Calculated properties

Formula, Symmetry, System, Method, Remark, Result, measured
In3NAsSb, P3m1, -, r²SCAN, -, electronic density of states near the Fermi level (within about 0.2 eV) 0.171 states/eV per atom, -
Mg3Zn2O5, C2/m, -, HSE06+D4, -, calculated band-gap energy 4.64 eV, -
CuO, P42/mmc, -, AM05, -, electronic density of states near the Fermi level (within about 0.4 eV) 0.559 states/eV per atom, -
TaRuN, P4/nmm, "neutral Ru vacancy (VRu), pure-element reservoirs, 24-atom supercell", GGA-PBEsol, doubtful: it includes the strain energy of another functional's geometry, formation enthalpy 1.13 eV, -
BiSb3SSe5, Cm, -, PBE+D3, doubtful: the gap is so narrow that the bands may be inverted, electron effective mass 0.14 m_e, -
SnO, Pmmn, with -1.6% equibiaxial strain applied parallel to (100), LDA, doubtful, electronic density of states near the Fermi level (within about 0.4 eV) 0.055 states/eV per atom, -
TiO2(10-11), P6222, film thickness 7.8 Å, HSE, -, EA 3.88 eV, "TiO2 (rutile, P42/mnm): electron affinity 4 eV (single crystal, vacuum-reduced n-type, derived using Au work function 4.9 eV, Au Schottky barrier height)"
Ti2Co3GeSi3, Amm2, -, GGA-PBE, -, calculated band-gap energy 0.00 eV, -
WCoB(001), Pnma, film thickness 9.8 Å, GGA-PBE, doubtful: it includes the strain energy of another functional's geometry, surface formation energy 4.03 J m⁻², -
Mg3Al2S6, Pnnm, -, GGA-PBE, -, cell volume per atom 20.8 Å³/atom, -
zircon-type YPO4(110), -, film thickness 7.3 Å, PBE0, -, ionization energy 8.85 eV, -
Y2ScInN4, R-3m, -, LDA, without LO-TO splitting, highest optical phonon frequency at Γ 594 cm-1, -